the gas-phase protolysis Mo((CH3)3CN)2(N(CH3)2)2 + CH3CH(CH3)OH → Mo(CH3CH(CH3)O)((CH3)3CN)2(N(CH3)2) + HN(CH3)2; ωB97X-D3(BJ); Mo-N distance (reacting bond in the first reactant) 1.96 Å; Mo-N Mayer bond order (reacting bond in the first reactant) 0.81; Hirshfeld charge on the Mo in the first reactant 0.76 e; H-O distance (reacting bond in the second reactant) 0.96 Å; H-O Mayer bond order (reacting bond in the second reactant) 0.98
intermediate of the gas-phase ligand exchange Mo((CH3)3CN)2(N(CH3)2)2 + AlH(CH3)2 → MoH((CH3)3CN)2(N(CH3)2) + Al(N(CH3)2)(CH3)2, singlet state, after bond formation but before bond cleavage; ωB97X-D3(BJ); Mo-N distance (bond that the reaction breaks) 2.21 Å; Mo-N Mayer bond order (bond that the reaction breaks) 0.48; Al-H distance (bond that the reaction breaks) 1.69 Å; Al-H Mayer bond order (bond that the reaction breaks) 0.49; Mo-H distance (bond that the reaction forms) 1.92 Å; Mo-H Mayer bond order (bond that the reaction forms) 0.37
gas-phase ligand exchange MoO2(acac)2 + SiH3N(CH3)2 → MoO2(N(CH3)2)(acac) + SiH3OC(CH3)(CHC(CH3)(O)), acac: acetylacetonate; ωB97X-D3(BJ); Mo-N distance (new bond in the first product) 1.92 Å; Mo-N Mayer bond order (new bond in the first product) 1.09; Hirshfeld charge on the Mo in the first product 0.91 e
intermediate in the aqueous cleavage of the Mo-N bond of MoO2(OH)-NHMoO2OH (a cluster model of the oxidised surface of a nitride of Mo) by HF with H3O⁺, 3 further explicit waters, etchant at 1 mol/L, its parts already together, a path on which the metal first binds the new group; at this point: with the bond whole and a new group other than water on the metal; B3LYP-D4/C-PCM; Mo-N distance (bond to the leaving group) 2.163 Å; Mo-F distance (new bond) 1.908 Å; angle between the new bond and the bond to the leaving group 154 degrees
the transition state of the gas-phase ligand exchange Mo(N(CH3)2)4 + Si2H6 → MoH(N(CH3)2)3 + CH3N(CH3)SiH2SiH3, triplet path, step 1 of 2; ωB97X-D3(BJ); Mo-N distance (bond that the reaction breaks) 2.04 Å; Mo-N Mayer bond order (bond that the reaction breaks) 0.62; Si-H distance (bond that the reaction breaks) 1.52 Å; Si-H Mayer bond order (bond that the reaction breaks) 0.70; Mo-H distance (bond that the reaction forms) 2.04 Å; Mo-H Mayer bond order (bond that the reaction forms) 0.20
intermediate of the gas-phase reaction Mo(N(CH3)2)4 + cyclo[OSiH2OSiH2] → Mo(OSiH2OSiH2N(CH3)2)(N(CH3)2)3, singlet, with both the old and the new bonds; second reactant: a molecular model of a siloxane ring of two Si; surface modeled: silica; ωB97X-V; Mo-N distance (bond that the reaction breaks) 2.13 Å; Mo-N Mayer bond order (bond that the reaction breaks) 0.57; Si-O distance (bond that the reaction breaks) 1.76 Å; Si-O Mayer bond order (bond that the reaction breaks) 0.79; Mo-O distance (bond that the reaction forms) 2.34 Å; Mo-O Mayer bond order (bond that the reaction forms) 0.22